First-principles data

Crystal	Space group	Method	Remark	Result
VPd2Al	Fm-3m, cubic	r2SCAN+rVV10	not the ground state	density of states within about 0.2 eV of the Fermi energy 0.718 states/eV per atom; average Fermi velocity 4.002 10⁵ m/s; spin polarization around the Fermi energy 34.50 %; largest atomic spin magnetic moment 2.029 μ_B
Ga3AlPBi3	Amm2, orthorhombic	GGA-PBEsol	-	formation energy 0.04 eV/atom